DFT results

[ωB97X-D3(BJ)] gas-phase ligand-exchange reaction Ta(CH₃)₃Cl₂ + AlH₃ → TaH(CH₃)₃Cl + AlH₂Cl: ΔS_rxn at 298 K and 1 bar = 20.8 J/(mol K), ZPE contribution to the enthalpy of reaction = 5.2 kJ mol⁻¹